First-principles data

Calculations on InAl<sub>3</sub>As<sub>2</sub>Sb<sub>2</sub> [R3m] with MACE-MPA-0+D3(BJ) (machine-learned potential) yield a modulus of rigidity (Hill average) of 24.96 GPa, a Young's modulus (Voigt–Reuss–Hill average) of 66.07 GPa, an elastic modulus C<sub>11</sub> of 102.3 GPa, an elastic modulus C<sub>12</sub> of 44.64 GPa, an elastic modulus C<sub>13</sub> of 39.54 GPa and an elastic modulus C<sub>33</sub> of 110.0 GPa.

Calculations on Rh<sub>Co</sub> (next to 8 Al) in Co<sub>4</sub>Al<sub>3</sub>Ge [Pmmm] (1 in 16) with DFT (PBEsol) yield a substitution energy E<sub>sub</sub> of -0.7 eV.